DFT results

[HISS] trigonal SrZn2F6 in P-31m, no. 162, (11-20) slab, slab thickness = 8.0 Å: calculated band gap = 7.64 eV
[DFT-LDA] monoclinic Cs3BP2 in C2/c, no. 15, (110) slab, slab thickness = 19.8 Å: calculated band gap = 1.36 eV
[HSE06 hybrid DFT] tetragonal HfTiIrAl8 in I4/mmm, no. 139: calculated band gap = 0.00 eV
[PBEsol+D3(BJ)] monoclinic BiSb5SeTe8 in Cm, no. 8, nanosheet, number of layers: 1: calculated band gap = 0.61 eV
[HISS] Pd4Ni2Ge2Si in Amm2, (010) surface, 16.3 Å film: calculated band gap = 0.00 eV
[HISS] Au3Sn2Sb, thin (110)-oriented layer, roughly 13 angstroms thick, using the ordered phase's crystallographic axes, outermost tin atoms replaced by germanium: calculated band gap = 0.00 eV
[TASK] NaP, thin (001)-oriented layer, approx. thickness 10 Å, K instead of the outermost Na (remark: doubtful: the result may have an error that comes from the set-up or the analysis): calculated band gap = 1.00 eV
[HSE06 hybrid DFT] RbAgS3, thin (001)-oriented layer, roughly 10 angstroms thick, using the ordered phase's crystallographic axes, outermost sulfur atoms replaced by oxygen: calculated band gap = 2.03 eV
[HSE06+D3(BJ)] tetragonal RbKBrI in P4/mmm, no. 123: calculated band gap = 5.12 eV
[BLYP] tetragonal LaCu2O4 in I41/a, no. 88: calculated band gap = 0.00 eV
[DFT (PBEsol)] orthorhombic MgZn2HgSTe3 in Amm2, no. 38 (remark: doubtful: the gap is so narrow that the bands may be crossed or inverted): calculated band gap = 0.03 eV
[DFT (PBEsol)] tetragonal InGaAl2P4 in I-42m, no. 121, (100) slab, slab thickness = 5.6 Å: calculated band gap = 1.13 eV